Calculations on Bi₅F [I4̄m2] with r2SCAN+rVV10 yield a solar absorptance of a flat surface of 11 %, a −ε1/ε2 at 633 nm of 0.75 and an optical reflectivity at a wavelength of 633 nm of 90 %.
Calculations on PtCu₄Al₂ [C2/m] with r²SCAN yield a solar absorptance of a flat surface of 28 %, a −ε1/ε2 at 800 nm of 1.91, an optical reflectivity at a wavelength of 800 nm of 82 %, a luminous transmittance in daylight (10 nm film) of 40 %, a reflectivity difference ΔR between polarisations at λ = 800 nm of 16 points and a plasma frequency anisotropy ωp,mid/ωp,max along the principal axes of 0.98.